Cu<sub>15</sub>Sn<sub>4</sub> (space group I-43d) by r²SCAN → net spin moment 0.00 μ_B/atom